Calculated properties

monolayer H-terminated Si(110) (one H per top Si atom) after uptake of a further 4.8 H atoms per nm², removal of one surface atom as SiH4(g), surface area of 1.25 nm² per cell by r²SCAN+rVV10 (remark: not checked against measurements; a rebuilt layer, which a real surface needn't reach; an upper bound) -> removal energy (at the easiest site found, with any ligands taken from the surface) 0.82 eV